First-principles data

Calculations on an In atom (bonded to 5 O; 3.76 Å from the defect) at interstitial H (charge -1; as H on metal; nearest metals In at 1.8 Å, Ga at 1.8 Å, In at 3.1 Å, Ga at 3.1 Å and In at 3.4 Å) in amorphous In-Ga-Zn-O (In:Ga:Zn = 3:1:1) with HSE06 on r²SCAN geometries (remark: such values missed their lab check, which had only other elements; a learned potential made the glass; usually not the lowest form at this charge) yield a quadrupole coupling C_Q of ¹¹⁵In of 190 MHz. Calculations on an In atom (bonded to 6 O; 2.73 Å from the defect) at interstitial H (charge -1; as H on metal; nearest metals Ga at 1.7 Å, In at 2.0 Å, In at 2.7 Å, Ga at 3.1 Å and Ga at 3.1 Å) in non-crystalline InGaZnO$_{4}$ formed by cooling at 270 kelvin per picosecond with HSE06 on r²SCAN geometries (remark: such values missed their lab check, which had only other elements; a learned potential made the glass; usually not the lowest form at this charge) yield a quadrupole coupling C_Q of ¹¹⁵In of 158 MHz. Calculations on an In atom (bonded to 6 O; 3.82 Å from the defect) at an O vacancy holding two H (charge 0; as two H on metals; the missing O was bonded to 3 In and 1 Zn; nearest metals In at 2.1 Å, In at 2.2 Å, Zn at 2.3 Å, In at 3.1 Å and In at 3.2 Å) in amorphous In-Ga-Zn-O (In:Ga:Zn = 10:1:1) with LAK on r²SCAN geometries (remark: such values missed their lab check, which had only other elements; a learned potential made the glass) yield a quadrupole coupling C_Q of ¹¹⁵In of -224 MHz. Calculations on an In atom (with a share of the trapped electrons; neighbours O at 2.14, 2.20, 2.26, 2.26 and 2.40 Å; nearest metal Zn at 2.85 Å; 2.25 Å from the defect) at an O vacancy (charge 0; the missing O was bonded to 2 In, 1 Ga and 1 Zn; nearest metals Zn at 1.4 Å, In at 2.3 Å, In at 2.4 Å, Ga at 2.4 Å and Zn at 3.5 Å) in amorphous In-Ga-Zn-O (In:Ga:Zn = 2:1:1) with LAK on r²SCAN geometries (remark: such values missed their lab check, which had only other elements; a learned potential made the glass; it may ionize in a larger cell) yield a quadrupole coupling C_Q of ¹¹⁵In of -244 MHz and a field-gradient asymmetry η of 0.59.